| Compound | Space group | Functional | Result | observed |
|---|---|---|---|---|
| elpasolite Cs$_2$KGaF$_6$ | - | r2SCAN+rVV10 | density ρ 4.60 g/cm3; formation energy with respect to competing phases -53 meV atom⁻¹; energy of cohesion 4.23 eV atom⁻¹ | - |
| CsDyMg$_2$S$_4$ | R-3m, no. 166 | r2SCAN+rVV10 | density ρ 4.17 g/cm3; formation energy with respect to competing phases 107 meV atom⁻¹ | - |
| LiCrCl2F2 | P-421m | r2SCAN+U | density ρ 2.95 g/cm3; formation energy with respect to competing phases 111 meV atom⁻¹ | - |
| SnBr2 | Pbcn | r2SCAN+rVV10 | density ρ 4.28 g/cm3; formation energy with respect to competing phases 45 meV atom⁻¹; energy of cohesion 2.93 eV atom⁻¹ | SnBr2 (Pnma): density 4.92 g/cm³, cohesive energy 2.71 eV per atom (heats of formation) |
| RbNa3Th2F12 | P3 | r2SCAN | density ρ 5.22 g/cm3; energy of cohesion 5.30 eV atom⁻¹ | - |
| NaMgAlO3 | C2/m | r2SCAN | density ρ 3.64 g/cm3; formation energy with respect to competing phases 76 meV atom⁻¹; energy of cohesion 5.27 eV atom⁻¹ | - |
| Ta$_3$C$_2$ | P-3m1, no. 164 | r2SCAN | density ρ 14.75 g/cm3; formation energy with respect to competing phases 24 meV atom⁻¹; energy of cohesion 8.51 eV atom⁻¹; density of states at the Fermi level 0.27 per eV per atom | - |
| HgCr$_2$Se$_3$S | Imm2, no. 44 | r2SCAN | density ρ 6.23 g/cm3; formation energy with respect to competing phases 9 meV atom⁻¹; energy of cohesion 3.30 eV atom⁻¹ | - |
| LaMgAuP$_2$ | P3m1, no. 156 | r2SCAN | density ρ 6.44 g/cm3; formation energy with respect to competing phases -13 meV atom⁻¹; energy of cohesion 4.24 eV atom⁻¹ | - |
| MnZr$_2$Cl$_6$ | C2/m, no. 12 | r2SCAN+U | density ρ 3.52 g/cm3; formation energy with respect to competing phases 37 meV atom⁻¹ | - |
| KFeO2 | I-42d | PBE | density ρ 3.27 g/cm3; formation energy with respect to competing phases -106 meV atom⁻¹; energy of cohesion 4.53 eV atom⁻¹ | - |
| Pd$_2$PbSb | P-6m2, no. 187 | r2SCAN | density ρ 10.59 g/cm3; formation energy with respect to competing phases 8 meV atom⁻¹; energy of cohesion 3.76 eV atom⁻¹; density of states at the Fermi level 0.40 per eV per atom | - |
| CaNi$_4$Mn$_3$O$_8$ | R-3m, no. 166 | r2SCAN | density ρ 5.84 g/cm3; formation energy with respect to competing phases 108 meV atom⁻¹; energy of cohesion 5.00 eV atom⁻¹ | - |
| K$_3$Ag$_3$As$_2$ | I-43m, no. 217 | r2SCAN | density ρ 4.47 g/cm3; formation energy with respect to competing phases 196 meV atom⁻¹; energy of cohesion 2.36 eV atom⁻¹ | - |
| Er$_5$Si$_3$ | P6$_3$/mcm, no. 193 | r2SCAN | density ρ 8.12 g/cm3; density of states at the Fermi level 0.48 per eV per atom | density 8.267 g/cm³ (X-ray) |
| Li$_2$CoO$_2$ | I-4m2, no. 119 | r2SCAN+rVV10 | density ρ 3.64 g/cm3; formation energy with respect to competing phases 255 meV atom⁻¹; energy of cohesion 4.29 eV atom⁻¹ | - |
| SrLaV$_2$O$_6$ | Fm-3m, no. 225 | r2SCAN | density ρ 6.09 g/cm3; formation energy with respect to competing phases 1 meV atom⁻¹; energy of cohesion 6.38 eV atom⁻¹; density of states at the Fermi level 0.31 per eV per atom | - |
| Cs$_2$Al$_2$S$_3$Br$_2$ | R32, no. 155 | PBE | density ρ 2.67 g/cm3; formation energy with respect to competing phases 31 meV atom⁻¹; energy of cohesion 3.61 eV atom⁻¹ | - |
| CsAg2AuTe2 | #1 | rev-vdW-DF2 | density ρ 7.06 g/cm3 | - |
| scandium monosilicide (ScSi) | Pm-3m, no. 221 | PBE | density ρ 3.31 g/cm3; formation energy with respect to competing phases 429 meV atom⁻¹; energy of cohesion 4.75 eV atom⁻¹; density of states at the Fermi level 1.22 per eV per atom | ScSi (CrB type, Cmcm): density 3.36 g/cm³ |
| potassium hexafluorocobaltate(III) (K$_3$CoF$_6$) | C2/m, no. 12 | r2SCAN+U | density ρ 2.91 g/cm3; formation energy with respect to competing phases 24 meV atom⁻¹ | K3CoF6 (cubic, Fm-3m): density 3.11 g/cm³ |
| ZrNi$_3$ | R-3m, no. 166 | PBE | density ρ 8.41 g/cm3; formation energy with respect to competing phases 10 meV atom⁻¹; energy of cohesion 5.59 eV atom⁻¹; density of states at the Fermi level 0.33 per eV per atom | ZrNi3 (P63/mmc): density 8.3 g/cm³ |
| Mn$_4$Co$_4$BP$_3$ | Pm, no. 6 | r2SCAN | density ρ 7.11 g/cm3; formation energy with respect to competing phases 28 meV atom⁻¹; energy of cohesion 4.56 eV atom⁻¹; density of states at the Fermi level 0.39 per eV per atom | - |
| Hf$_5$Be$_2$P | I4/mcm, no. 140 | r2SCAN | density ρ 11.36 g/cm3; formation energy with respect to competing phases 116 meV atom⁻¹; energy of cohesion 5.74 eV atom⁻¹; density of states at the Fermi level 0.83 per eV per atom | - |
| ThCoSi | I41md | r2SCAN | density ρ 9.16 g/cm3; formation energy with respect to competing phases 58 meV atom⁻¹; energy of cohesion 5.73 eV atom⁻¹; density of states at the Fermi level 0.68 per eV per atom | - |
| Zr$_3$Ta$_5$V$_{16}$ | P3m1, no. 156 | r2SCAN | density ρ 8.93 g/cm3; formation energy with respect to competing phases 47 meV atom⁻¹; energy of cohesion 5.52 eV atom⁻¹; density of states at the Fermi level 1.35 per eV per atom | - |
| Co$_5$NbO$_8$ | R-3m, no. 166 | r2SCAN | density ρ 5.73 g/cm3; energy of cohesion 5.37 eV atom⁻¹; density of states at the Fermi level 0.42 per eV per atom | - |
| Na2PdTe | P63/mmc | PBE | density ρ 4.81 g/cm3; energy of cohesion 2.63 eV atom⁻¹; density of states at the Fermi level 0.05 per eV per atom | - |
| ordered Cs$_{0.5}$Na$_{0.5}$H | I-42d, no. 122 | r2SCAN | density ρ 2.75 g/cm3; energy of cohesion 1.84 eV atom⁻¹ | - |
| Ni2TaGa | Fm-3m | r2SCAN | density ρ 11.77 g/cm3; formation energy with respect to competing phases 37 meV atom⁻¹; energy of cohesion 5.39 eV atom⁻¹; density of states at the Fermi level 0.48 per eV per atom | - |
| InTeI | P3m1 | r2SCAN+rVV10 | density ρ 5.16 g/cm3; formation energy with respect to competing phases 23 meV atom⁻¹; energy of cohesion 2.71 eV atom⁻¹ | InTeI (monoclinic, P21/c): density 5.07 g/cm³ (experimental density, not X-ray) |
| Zr3Te | I-4 | r2SCAN | density ρ 7.25 g/cm3; formation energy with respect to competing phases -22 meV atom⁻¹; energy of cohesion 5.41 eV atom⁻¹; density of states at the Fermi level 0.70 per eV per atom | - |